Calculated properties

- LiAc3Mn2O9 (#164): r2SCAN+U first-neighbor distance r(Mn–O) 1.84 angstrom, first-neighbor distance r(Li–O) 2.06 angstrom, first-neighbor distance r(Ac–O) 2.74 angstrom
- Ag2ScNpO6 (#14): r2SCAN meta-GGA first-neighbor distance r(Np–O) 2.02 angstrom, first-neighbor distance r(Sc–O) 2.10 angstrom, first-neighbor distance r(Ag–O) 2.36 angstrom
- CrRh2Ir (Amm2): r2SCAN meta-GGA first-neighbor distance r(Cr–Ir) 2.65 angstrom, first-neighbor distance r(Cr–Rh) 2.65 angstrom
- Sc2PtGa3 (P3m1): r2SCAN meta-GGA first-neighbor distance r(Pt–Ga) 2.52 angstrom, NN Ga–Ga separation 2.58 angstrom, first-neighbor distance r(Sc–Pt) 2.77 angstrom, first-neighbor distance r(Sc–Ga) 2.85 angstrom
- Mg2NiSn2 (#141): r2SCAN meta-GGA first-neighbor distance r(Ni–Sn) 2.53 angstrom, first-neighbor distance r(Mg–Ni) 2.73 angstrom
- CoRhIr2 (#12): r2SCAN meta-GGA first-neighbor distance r(Co–Ir) 2.64 angstrom, first-neighbor distance r(Rh–Ir) 2.66 angstrom
- lead selenide (#8): r2SCAN+rVV10 first-neighbor distance r(Pb–Se) 2.81 angstrom
- RhAu5 (#38): r2SCAN meta-GGA first-neighbor distance r(Rh–Au) 2.80 angstrom, NN Au–Au separation 2.82 angstrom